First-principles data

| Formula | Case | Theory | Remark | Result |
|---|---|---|---|---|
| amorphous SiO2 with 4.1 OH per nm² | reaction benzaldehyde → C7H6O* (in which the surface's O-Si bond parts), 1.45 nm² cell | ωB97M-V//r2SCAN+rVV10 | r2SCAN+rVV10 missed its lab check on barriers; one patch of a glass that a learned potential made; the slab has a lower form | barrier height measured from the adsorbed state 2.07 eV; E_TS − E(separated reactants) 0.76 eV |
| β-phase Si3N4(0001) with surface group densities of 6.0 nm⁻² (NH2) and 6.0 nm⁻² (NH) | reaction N-Si(SiCl3)Cl2* + NH3 → N-Si(SiCl3)Cl(NH2)* + HCl (co-reactant's ligand exchange; following N-H* + Si2Cl6 → N-Si(SiCl3)Cl2* + HCl; the grafted Si is bonded to one NH of the surface; SiCl3 = trichlorosilyl), 1.50 nm² simulation cell | rev-vdW-DF2//r2SCAN+rVV10 | r2SCAN+rVV10 missed its lab check on barriers; the saddle may be that of another motion | ΔE‡ (from the adsorbed state) 0.64 eV; saddle-point energy relative to the separated reactants 0.15 eV; reverse barrier from an intermediate 0.41 eV; E_a,overall incl. desorption (largest energy increase from any state to a later one) 0.89 eV |
| Si(111), with one H on each top Si atom | etch step (*Si)SiH3 → *SiH + SiH2(g) (SiH2 leaving), 1.15 nm² cell | ωB97M-V//r2SCAN+rVV10 with a CCSD(T) cluster correction | r2SCAN+rVV10 missed its lab check on barriers; a structure isn't fully relaxed; no saddle was found | barrier height 2.76 eV |
| AlN(0001) slab in which three of every four top aluminum atoms carry NH2 and the fourth carries NH3 | reaction Mo(PhEt)2 → Mo(PhEt)* + PhEt (Mo(PhEt)2 = bis(ethylbenzene)molybdenum), 1.00 nm² periodic slab model | HSE06-D3(BJ)//r2SCAN+rVV10 | r2SCAN+rVV10 missed its lab check on barriers; a lower path may exist; from a constrained structure, not a true saddle; the polar slab has an unscreened field | barrier height measured from the adsorbed state 1.48 eV |
| Ge(110) with a single hydrogen atom chemisorbed on each first-layer germanium atom | etch step (*Ge)(*GeH)2GeH + H2O(g) + H2O(g) → (*Ge)(*GeH)2Ge(OH) + H2(g) + H2O(g) (H2O replacing H, with a second H2O as the proton's relay), lateral cell size: 1.36 nm² | HSE06-D3(BJ)//r2SCAN+rVV10 with a ωB97M-V cluster correction | r2SCAN+rVV10 missed its lab check on barriers | barrier height ΔE‡ above the adsorbed pre-reaction complex 2.03 eV; relative TS energy (separated reactants = 0) 1.57 eV; E_a,rev (from adsorbed products) 1.94 eV |
| bare Co(0001) | reaction HfI4 → HfI3* + I*, 0.84 nm² cell | RPBE//r2SCAN+rVV10 | r2SCAN+rVV10 missed its lab check on barriers | barrier height measured from the adsorbed state 0.21 eV; E_TS − E(separated reactants) -1.24 eV |
| fluorinated (-111)-oriented slab of monoclinic HfO2 with 18.3 × 10¹⁴ fluorine atoms per cm² | etch step *HfF5 + HCl(g) → *HfF5-Cl + H (on 1 F) (HCl splitting its H-Cl bond), in-plane supercell area: 1.31 nm2 | RPBE//r2SCAN+rVV10 | not checked against measurements; the surface is metastable, as it has a lower form | barrier height measured from the adsorbed state 0.86 eV; transition-state energy vs. reactants at infinite separation 1.13 eV; largest cumulative energy rise between any state and a later one on the reaction pathway 1.13 eV |
| Cl-covered Si(001)-2×1 | reaction GeH4(g) + Cl* → GeH3* + HCl(g) (exchange with a surface group; the two bonds swap partners) at a surface Ge atom next to Ge, 2.36 nm² cell | r2SCAN+rVV10 | not checked against measurements | ΔE‡ (from the adsorbed state) 1.50 eV; saddle-point energy relative to the separated reactants 1.36 eV; E_a,rev (from adsorbed products) 1.17 eV |
| bare TiN(100) | reaction [C4H9O3P]H* + RuO4 → [C4H9O3P]ORuO2(OH)* at a full inhibitor layer of butylphosphonic acid (bound by BuPO3H2 → PC4H10O3* + ½ H2; 5.6 per nm²), 1.78 nm² cell | rev-vdW-DF2//r2SCAN+rVV10 | not checked against measurements; an unconfirmed saddle; its electronic state is in doubt; the adsorbed precursor is ionized, so this holds only at about one per cell | barrier height measured from the adsorbed state 1.41 eV |
| Mo(110) surface, no adsorbates or surface termination groups | reaction H2 → H* + H* (dissociative adsorption), 1.12 nm² simulation cell | RPBE//r2SCAN+rVV10 | r2SCAN+rVV10 missed its lab check on barriers | ΔE‡ (from the adsorbed state) 0.06 eV; saddle-point energy relative to the separated reactants -0.14 eV; activation energy for the back reaction 1.02 eV |
| bare (0001) face of ruthenium | reaction PhCOOH → C7H5O2* + H* (by O-H scission; PhCOOH = benzoic acid), 1.01 nm² periodic slab model | rev-vdW-DF2//r2SCAN+rVV10 | r2SCAN+rVV10 missed its lab check on barriers | barrier height measured from the adsorbed state 0.46 eV; E_TS − E(separated reactants) -2.41 eV |
| fluorinated bixbyite In2O3(111) with 3.4 F/nm² | ligand transfer F* + AlCl(CH3)2 → CH3* + AlFCl(CH3), which hands CH3 to a top In atom (originally bonded to 3 O and 3 F), in-plane supercell area: 1.78 nm2 | HSE06-D3(BJ)//r2SCAN+rVV10 | r2SCAN+rVV10 missed its lab check on barriers; a higher saddle may lie on the way; the barrier may be largely the molecule's release from another site | barrier height measured from the adsorbed state 1.77 eV; transition-state energy vs. reactants at infinite separation -0.69 eV; reverse activation barrier relative to the adsorbed products 2.45 eV; E_a,overall (largest rise from any state to a later one, incl. desorption) 3.11 eV |